First-principles data

NH<sub>2</sub>-terminated α-cristobalite SiO<sub>2</sub>(101) (4.9 NH<sub>2</sub>/nm²), reaction N-H* + Hf(NEtMe)4 → N-Hf(NEtMe)3* + HNEtMe (Hf(NEtMe)4 = tetrakis(ethylmethylamido)hafnium), 1.63 nm² supercell
functional: r2SCAN+rVV10
remark: the slab has a lower form; the surface is metastable, as it has a lower form
partial charge of the reacting H atom at the transition state from Bader analysis: 0.48 e
partial charge of the reacting Hf atom at the transition state from Bader analysis: 2.45 e

bare TiN(100), dicarbonyl(cyclopentadienyl)(ethyl)ruthenium adsorbed on a full inhibitor layer of aniline (bound by aniline → C6H6N* + ½ H2; 4.5 per nm²), 1.78 nm² cell
functional: rev-vdW-DF2//r2SCAN+rVV10
remark: not checked against measurements
molecular adsorption energy (negative if bound): -0.41 eV

amorphous HfO2 with 6.7 OH per nm², reaction O-H* + HfCp(OMe)3 → O-Hf(C5H5)(OMe)2* + MeOH (HfCp(OMe)3 = (cyclopentadienyl)trimethoxohafnium) at a full inhibitor layer of butanethiol (bound by BuSH + OH* → C4H9S* + H2O; 3.3 per nm²), less one molecule per cell,, 1.19 nm² cell
functional: optB88-vdW//r2SCAN+rVV10
remark: not checked against measurements; one patch of a glass that a learned potential made
TS energy relative to separated reactants: -1.00 eV
E<sub>TS</sub> − E<sub>IS</sub>, with the adsorbed state as initial state (IS): 0.62 eV
shift of the transition-state energy by the inhibitor, inhibited less uninhibited surface, each at its best site: 0.86 eV
ΔE<sub>rxn</sub> (separated reactants → adsorbed products): -1.34 eV
ΔE<sub>rxn</sub> (separated reactants → separated products): -0.78 eV